Simulation summary

crystal & space group & case & theory & remark & result \\
\hline
NiSi2 & Fm-3m & - & DFT-PBEsol & - & density of states within about 0.4 eV of the Fermi level 0.293 states/eV per atom \\
GeNiRu3Si2Zr2 & Amm2, #38 & - & WC & - & density of states within about 0.4 eV of the Fermi level 0.624 states/eV per atom \\
intermetallic Fe3Al & Fm-3m, #225 & Ti_Al, 1 in every 8 substituted & DFT (r2SCAN) & doubtful & density of states within about 0.4 eV of the Fermi level 0.706 states/eV per atom; spin polarisation near the Fermi level -49.46 %; net spin moment of the cell 58.44 μB; largest spin moment on one atom 2.686 μB \\
TiAl7 & Fm-3m & neutral Al vacancy (next to 10 Al and 2 Ti), 32-atom cell & DFT-PBEsol & - & density of states within about 0.4 eV of the Fermi level 0.584 states/eV per atom \\
calcium cobalt nickel nitride (Ca2CoNiN2) & P4_2/mnm, #136 & C_N, 1 in every 8 substituted & r²SCAN+rVV10 & - & density of states within about 0.4 eV of the Fermi level 0.339 states/eV per atom; spin polarisation near the Fermi level 32.79 %; net spin moment of the cell 3.009 μB; largest spin moment on one atom 1.256 μB \\
intermetallic Mo3Cr13 & Amm2, #38 & - & DFT-PBEsol & - & density of states within about 0.4 eV of the Fermi level 0.842 states/eV per atom \\
intermetallic Hf4NiAl & I422, #97 & Zn_Al, 1 in every 4 substituted & DFT-PBEsol & - & density of states within about 0.4 eV of the Fermi level 1.135 states/eV per atom \\
PPd6Sb2 & P31m, #157 & Sb_Pd× (12-fold site), simulation box of 27 atoms & OFR2 & - & density of states within about 0.4 eV of the Fermi level 0.439 states/eV per atom \\